Calculated properties

Task: estimate the r2SCAN+rVV10 result for KNbO3 with the perovskite structure ((001) film at -2% biaxial strain, space group P4mm) (remark: not checked against measurements).
Answer: strain energy relative to the unstrained cell 27.5 meV per formula unit and ½(σ_11 + σ_22) in the film plane (positive when tensile) -4.4 GPa

Task: estimate the r2SCAN+rVV10 result for rutile TiO2 with 1 Ti replaced by Zr in a supercell of 8 formula units ((101) film clamped to the lattice of MoO2, space group P1) (remark: not checked against measurements; for one orientation of the dopants).
Answer: strain energy relative to the unstrained cell 61.9 meV per formula unit, ½(σ_11 + σ_22) in the film plane (positive when tensile) 8.4 GPa, in-plane strain imposed via the basal lattice parameter (positive = tensile) 4.81 % and in-plane misfit strain from the c lattice constant (tensile positive) -7.07 %

Task: estimate the r2SCAN+rVV10 result for SrTiO3 with the perovskite structure ((110) film at -2% biaxial strain, space group Imm2) (remark: not checked against measurements).
Answer: strain energy relative to the unstrained cell 51.4 meV per formula unit and ½(σ_11 + σ_22) in the film plane (positive when tensile) -7.5 GPa

Task: estimate the DFT (PBEsol) result for rutile TiO2 with 1 Ti replaced by Ge in a supercell of 8 formula units ((101) film clamped to the lattice of SnO2, space group P1) (remark: not checked against measurements).
Answer: strain energy relative to the unstrained cell 132.0 meV per formula unit, ½(σ_11 + σ_22) in the film plane (positive when tensile) 10.2 GPa, in-plane strain imposed via the basal lattice parameter (positive = tensile) 4.22 % and in-plane misfit strain from the c lattice constant (tensile positive) 9.37 %

Q: What does DFT-LDA give for SrTiO3 with the perovskite structure ((111) film clamped to the lattice of BaSnO3, space group Cc) (remark: not checked against measurements)?
A: The strain energy relative to the unstrained cell is 387.3 meV per formula unit, the ½(σ_11 + σ_22) in the film plane (positive when tensile) is 15.5 GPa and the epitaxial strain (biaxial, positive if tensile) is 6.00 %.

Task: estimate the r2SCAN+rVV10 result for (La, Al) co-substituted perovskite SrTiO3 (1 La on Sr sites and 1 Al on Ti sites per 4 formula units) (lowest arrangement found, (001) film clamped to the lattice of SrRuO3, space group P1) (remark: not checked against measurements; for one orientation of the dopants).
Answer: strain energy relative to the unstrained cell 23.3 meV per formula unit, ½(σ_11 + σ_22) in the film plane (positive when tensile) 4.1 GPa and epitaxial strain (biaxial, positive if tensile) 1.15 %

Task: estimate the DFT (PBEsol) result for the Ruddlesden-Popper phase Sr2HfO4 ((001) film at +2% biaxial strain, space group P42/ncm) (remark: not checked against measurements).
Answer: strain energy relative to the unstrained cell 59.7 meV per formula unit and ½(σ_11 + σ_22) in the film plane (positive when tensile) 4.4 GPa

Q: What does DFT-LDA give for perovskite CaHfO3 ((110) film at -2% biaxial strain, space group Pnma) (remark: not checked against measurements)?
A: The strain energy relative to the unstrained cell is 21.7 meV per formula unit and the ½(σ_11 + σ_22) in the film plane (positive when tensile) is -4.0 GPa.

Q: What does r2SCAN+rVV10 give for rutile-type TiO2 ((100) film at -3% biaxial strain, space group Pnnm) (remark: not checked against measurements)?
A: The strain energy relative to the unstrained cell is 57.2 meV per formula unit and the ½(σ_11 + σ_22) in the film plane (positive when tensile) is -10.0 GPa.

Q: What does DFT-LDA give for perovskite-type SrTiO3 in which barium replaces 3 of the strontium atoms in 4 formula units (lowest arrangement found, (001) film at -3% biaxial strain, space group P4mm) (remark: not checked against measurements; for one orientation of the dopants)?
A: The strain energy relative to the unstrained cell is 103.8 meV per formula unit and the ½(σ_11 + σ_22) in the film plane (positive when tensile) is -9.8 GPa.

Q: What does DFT (PBEsol) give for a rutile cell of 8 TiO2 formula units with 2 Ti replaced with Al and 1 O atom removed (lowest arrangement found, (100) film at 0% biaxial strain, space group Cm) (remark: not checked against measurements)?
A: The strain energy relative to the unstrained cell is 0.0 meV per formula unit and the ½(σ_11 + σ_22) in the film plane (positive when tensile) is 0.0 GPa.

Q: What does DFT-LDA give for perovskite CaTiO3 ((111) film at +2% biaxial strain, space group Pc) (remark: not checked against measurements)?
A: The strain energy relative to the unstrained cell is 39.0 meV per formula unit and the ½(σ_11 + σ_22) in the film plane (positive when tensile) is 5.8 GPa.

Task: estimate the DFT-LDA result for CaTiO3 with the perovskite structure ((001) film clamped to the lattice of SrMoO3, space group Pmn21) (remark: not checked against measurements).
Answer: strain energy relative to the unstrained cell 161.0 meV per formula unit, ½(σ_11 + σ_22) in the film plane (positive when tensile) 9.8 GPa and epitaxial strain (biaxial, positive if tensile) 4.04 %

Task: estimate the DFT-LDA result for perovskite LaAlO3 ((001) film at +2% biaxial strain, space group Imma) (remark: not checked against measurements).
Answer: strain energy relative to the unstrained cell 43.8 meV per formula unit and ½(σ_11 + σ_22) in the film plane (positive when tensile) 6.7 GPa

Q: What does DFT-LDA give for rutile TiO2 with 1 Ti replaced by Hf in a supercell of 8 formula units ((101) film clamped to the lattice of IrO2, space group P-1) (remark: not checked against measurements; for one orientation of the dopants)?
A: The strain energy relative to the unstrained cell is 22.2 meV per formula unit, the ½(σ_11 + σ_22) in the film plane (positive when tensile) is -6.1 GPa, the in-plane strain imposed via the basal lattice parameter (positive = tensile) is -3.20 % and the in-plane misfit strain from the c lattice constant (tensile positive) is 6.23 %.

Task: estimate the r2SCAN+rVV10 result for a rutile cell of 8 TiO2 formula units with 2 Ti replaced with Y and 1 O atom removed (lowest arrangement found, (110) film at -2% biaxial strain, space group P1) (remark: not checked against measurements; for one orientation of the dopants).
Answer: strain energy relative to the unstrained cell 37.8 meV per formula unit and ½(σ_11 + σ_22) in the film plane (positive when tensile) -7.9 GPa

Q: What does DFT-LDA give for rutile-type TiO2 ((100) film strained 25% of the way to the lattice of MoO2, space group Pnnm) (remark: not checked against measurements)?
A: The strain energy relative to the unstrained cell is 8.7 meV per formula unit, the ½(σ_11 + σ_22) in the film plane (positive when tensile) is -2.1 GPa, the in-plane strain imposed via the basal lattice parameter (positive = tensile) is 1.44 % and the in-plane misfit strain from the c lattice constant (tensile positive) is -1.38 %.

Task: estimate the DFT-LDA result for (La, Al) co-substituted perovskite SrTiO3 (1 La on Sr sites and 1 Al on Ti sites per 4 formula units) (lowest arrangement found, (111) film at -2% biaxial strain, space group P1) (remark: not checked against measurements; for one orientation of the dopants).
Answer: strain energy relative to the unstrained cell 59.2 meV per formula unit and ½(σ_11 + σ_22) in the film plane (positive when tensile) -8.6 GPa

Task: estimate the DFT (PBEsol) result for rutile-type TiO2 ((110) film strained 25% of the way to the lattice of WO2, space group Imma) (remark: not checked against measurements).
Answer: strain energy relative to the unstrained cell 11.5 meV per formula unit, ½(σ_11 + σ_22) in the film plane (positive when tensile) -0.9 GPa, in-plane strain imposed via the basal lattice parameter (positive = tensile) 1.62 % and in-plane misfit strain from the c lattice constant (tensile positive) -1.45 %

Q: What does DFT-LDA give for rutile TiO2 with 1 Al for Ti and 1 interstitial H in 8 formula units (lowest arrangement found, (110) film at 0% biaxial strain, space group P1) (remark: not checked against measurements)?
A: The strain energy relative to the unstrained cell is 0.0 meV per formula unit and the ½(σ_11 + σ_22) in the film plane (positive when tensile) is 0.0 GPa.

Q: What does r2SCAN+rVV10 give for rutile TiO2 with 1 Ti replaced by Zr in a supercell of 8 formula units ((101) film clamped to the lattice of IrO2, space group P-1) (remark: not checked against measurements; for one orientation of the dopants)?
A: The strain energy relative to the unstrained cell is 26.3 meV per formula unit, the ½(σ_11 + σ_22) in the film plane (positive when tensile) is -6.7 GPa, the in-plane strain imposed via the basal lattice parameter (positive = tensile) is -3.28 % and the in-plane misfit strain from the c lattice constant (tensile positive) is 5.63 %.

Q: What does DFT (PBEsol) give for the Ruddlesden-Popper phase Sr3Ti2O7 ((001) film clamped to the lattice of SrMoO3, space group Cmc21) (remark: not checked against measurements; functionals give different space groups)?
A: The strain energy relative to the unstrained cell is 71.3 meV per formula unit, the ½(σ_11 + σ_22) in the film plane (positive when tensile) is 3.8 GPa and the epitaxial strain (biaxial, positive if tensile) is 1.67 %.

Q: What does DFT-LDA give for LaScO3 with the perovskite structure ((001) film at +2% biaxial strain, space group P21/m) (remark: not checked against measurements)?
A: The strain energy relative to the unstrained cell is 51.6 meV per formula unit and the ½(σ_11 + σ_22) in the film plane (positive when tensile) is 6.0 GPa.

Q: What does DFT (PBEsol) give for rutile TiO2 with 1 Ti replaced by Ge in a supercell of 8 formula units ((101) film clamped to the lattice of IrO2, space group P-1) (remark: not checked against measurements)?
A: The strain energy relative to the unstrained cell is 7.0 meV per formula unit, the ½(σ_11 + σ_22) in the film plane (positive when tensile) is -2.1 GPa, the in-plane strain imposed via the basal lattice parameter (positive = tensile) is -2.26 % and the in-plane misfit strain from the c lattice constant (tensile positive) is 7.43 %.